Compound & Symmetry & Method & Remark & E_form [eV atom⁻¹] \\
\hline
CoPt₂NiGe₄ (cobalt platinum nickel germanide) & #6 & LDA & doubtful: it includes the strain energy of another functional's geometry & -0.4 \\
Ga2Al2N3As & Pm & PBEsol+D3 & doubtful: it includes the strain energy of another functional's geometry & -0.6 \\
Y₂CoTiO₆ (yttrium cobalt titanium oxide) & #123 & PBE & - & -2.6 \\
SnWSe₄ (tin tungsten selenide) & #10 & MACE-MPA-0 (machine-learned potential) & doubtful: it includes the strain energy of another functional's geometry & -0.2 \\